Computed values

r2SCAN+rVV10 gives the reaction Ga(CH3)3(g) → Ga(CH3)2* + CH3* (dissociative adsorption; Ga(CH3)2 goes to the N rest atom and CH3 to the In adatom) at an adatom and the nearest rest atom (bare In and bare N) on clean InN(000-1)-2×2 with In adatoms (1.30 nm² cell) (remark: not checked against measurements) an adsorption energy prior to reaction, negative for binding of -2.39 eV and an energy of reaction, from isolated reactants to product of -3.27 eV.
RPBE ΔSCF on r2SCAN+rVV10 geometries gives an F atom (in C4F4; bonded to C; one of 2 alike) of reacted hexafluorobutadiene (split into C4F4 (on Mo) and 2 × F (on Mo)) on clean (110) surface of molybdenum (coverage 0.89 × 10¹⁴ cm⁻²) (remark: not checked against measurements; other products may be lower) a core-level F 1s binding-energy shift (relative to F bonded to C in gaseous C4F6, a weighted mean over 6 such atoms, after adding the adsorbate-free surface's work function) of -3.54 eV.
HSE06 on r2SCAN geometries predicts that an extra Ge atom in methyl-doped organosilicate glass (SiCOH) at one CH3 to three Si (E_F = (E_VBM + E_CBM)/2) (remark: not checked against measurements; the glass is a bond-switching model; a higher charge may be more stable; no lower charge was tried) has a charge state with the lowest formation energy of 0.00 e.
RPBE//r2SCAN+rVV10 predicts that a neutral S atom on Si's site in 2×1 reconstruction of the clean Si(001) surface (2.36 nm² slab cell) (remark: r2SCAN+rVV10 missed its lab check; includes a rearrangement of the surface; its electronic state is in doubt; the reference's carrier lies at the surface, so it depends on that one's depth) has an E_seg(9→3), inter-row site, negative = favourable of -0.24 eV.